{"formula": "cubic Sc₆Os₇Al₁₆ (210)", "sg": "Fm3̄m", "xc": "r2SCAN+rVV10", "surface energy [J/m2]": 2.2}